Computed values

[B2GP-PLYP-D3(BJ)//ωB97X-D3(BJ)] gas-phase dissociative ionization e⁻ + ScH(OiPr)2 → ScH(OiPr) + OiPr⁺ (rearranged) + 2 e⁻ (remark: not checked against measurements): thermochemical threshold energy at 0 K = 10.84 eV
[HSE06 hybrid DFT] alpha-alumina in R-3c, yttrium atom occupying an aluminum lattice site paired with a lanthanum atom occupying an aluminum lattice site, charge +2, spin 1, about C1 symmetry, nucleus: O with 3 Al at 1.86 to 1.92 Å, 1 O at 2.11 Å and 1 La at 2.24 Å, 2.11 Å from the atom with the most spin: isotropic ¹⁷O hyperfine coupling a = -35.2 MHz, axial ¹⁷O hyperfine coupling b (A∥ = a + 2b) = -27.3 MHz, quadrupole coupling eQVzz/h of ¹⁷O = -4.55 MHz, field-gradient asymmetry η = 0.30, net spin on the atom (in its Voronoi cell) = 0.317 electrons, net s spin on the atom (in its PAW sphere) = 0.011 electrons
[detailed balance with unit sticking on optB88-vdW//rev-vdW-DF2] SiCl3I adsorbed on tetragonal MoSi2(110) with mixed Mo/Si termination (remark: the same calculation in rev-vdW-DF2 missed its lab check on binding energies): log10 of the desorption rate constant in s⁻¹ (200 °C) = -7.4, log10 of the desorption rate constant in s⁻¹ (300 °C) = -3.3, log10 of the desorption rate constant in s⁻¹ (400 °C) = -0.4
[rev-vdW-DF2] SiMe3(NMe2) adsorbed on bare Re(0001), coverage 0.95 per nm², intact: shortest bond from adsorbate N to surface Re = 2.45 Å